{"formula": "K2Pd3As", "sg": "R-3m", "xc": "r2SCAN", "electrons per atom (filled shells, As 4p)": 3.9, "band centre from the Fermi level (filled shells, As 4p) [eV]": -3.17}
{"formula": "Ba2Cr5S10", "sg": "P-1", "xc": "r2SCAN", "electrons per atom (filled shells, Ba 5p)": 6.0, "band centre from the Fermi level (filled shells, Ba 5p) [eV]": -12.75, "electrons per atom (filled shells, Cr 3d)": 4.7, "band centre from the Fermi level (filled shells, Cr 3d) [eV]": -2.25, "electrons per atom (filled shells, S 3p)": 4.8, "band centre from the Fermi level (filled shells, S 3p) [eV]": -2.80}
{"formula": "Sc3GaCN", "sg": "P-3m1", "xc": "r2SCAN", "electrons per atom (filled shells, Sc 3d)": 1.6, "band centre from the Fermi level (filled shells, Sc 3d) [eV]": -2.17, "electrons per atom (filled shells, Ga 4s)": 1.3, "band centre from the Fermi level (filled shells, Ga 4s) [eV]": -5.39, "electrons per atom (filled shells, Ga 4p)": 2.2, "band centre from the Fermi level (filled shells, Ga 4p) [eV]": -1.67}
{"formula": "CrBr2·2H2O", "sg": "C2/m", "xc": "r²SCAN+U+rVV10", "electrons per atom (filled shells, Br 4p)": 5.6, "band centre from the valence band top (filled shells, Br 4p) [eV]": -3.37}
{"formula": "Ag4AuZn2", "sg": "Pbam", "xc": "r2SCAN", "electrons per atom (filled shells, Ag 4d)": 9.9, "band centre from the Fermi level (filled shells, Ag 4d) [eV]": -4.89, "electrons per atom (filled shells, Au 5d)": 9.8, "band centre from the Fermi level (filled shells, Au 5d) [eV]": -4.60, "electrons per atom (filled shells, Zn 3d)": 10, "band centre from the Fermi level (filled shells, Zn 3d) [eV]": -7.77}
{"formula": "Ba2Cu3VS6", "sg": "C2/c", "xc": "r2SCAN", "electrons per atom (filled shells, S 3p)": 4.9, "band centre from the valence band top (filled shells, S 3p) [eV]": -3.28}
{"formula": "Sc4Si3", "sg": "I-43d", "xc": "r2SCAN", "electrons per atom (filled shells, Sc 3d)": 1.8, "band centre from the Fermi level (filled shells, Sc 3d) [eV]": -2.03, "electrons per atom (filled shells, Si 3p)": 3.4, "band centre from the Fermi level (filled shells, Si 3p) [eV]": -2.30}
{"formula": "CeCoPa2O8", "sg": "P2/m", "xc": "r²SCAN+U", "electrons per atom (filled shells, Ce 5d)": 1.3, "band centre from the valence band top (filled shells, Ce 5d) [eV]": -3.57, "electrons per atom (filled shells, Ce 4f)": 0.8, "band centre from the valence band top (filled shells, Ce 4f) [eV]": -1.86, "electrons per atom (filled shells, Co 3d)": 7.2, "band centre from the valence band top (filled shells, Co 3d) [eV]": -2.60}
{"formula": "BaIr2Ga2", "sg": "Fddd", "xc": "r2SCAN", "electrons per atom (filled shells, Ba 5p)": 5.9, "band centre from the Fermi level (filled shells, Ba 5p) [eV]": -13.24, "electrons per atom (filled shells, Ir 5d)": 8.2, "band centre from the Fermi level (filled shells, Ir 5d) [eV]": -2.34, "electrons per atom (filled shells, Ga 4s)": 1.3, "band centre from the Fermi level (filled shells, Ga 4s) [eV]": -6.70}
{"formula": "NiPtAu2Sn6", "sg": "P2_1/c", "xc": "r2SCAN", "electrons per atom (filled shells, Ni 3d)": 8.9, "band centre from the Fermi level (filled shells, Ni 3d) [eV]": -2.17, "electrons per atom (filled shells, Pt 5d)": 9.0, "band centre from the Fermi level (filled shells, Pt 5d) [eV]": -3.75, "electrons per atom (filled shells, Au 5d)": 9.6, "band centre from the Fermi level (filled shells, Au 5d) [eV]": -5.08}
{"formula": "Y2PdAl6Si4", "sg": "R-3m", "xc": "r2SCAN", "electrons per atom (filled shells, Y 4d)": 2.1, "band centre from the Fermi level (filled shells, Y 4d) [eV]": -2.98, "electrons per atom (filled shells, Pd 4d)": 9.3, "band centre from the Fermi level (filled shells, Pd 4d) [eV]": -4.77, "electrons per atom (filled shells, Al 3p)": 2.0, "band centre from the Fermi level (filled shells, Al 3p) [eV]": -4.41}
{"formula": "K3Ac2PuS6", "sg": "C2/m", "xc": "r²SCAN+rVV10", "electrons per atom (filled shells, Pu 5f)": 5.3, "band centre from the valence band top (filled shells, Pu 5f) [eV]": -0.53, "electrons per atom (filled shells, S 3p)": 4.8, "band centre from the valence band top (filled shells, S 3p) [eV]": -2.38}